Computed values

According to AM05, CrNb2CN2 in Immm has a magnetization M of 0.32 μ_B/atom.
According to DFT (PBEsol), Sr2MgReO6 in Fm-3m (sheared by +6.75% between the [001] and [110] axes) has a magnetization M of 0.09 μ_B/atom.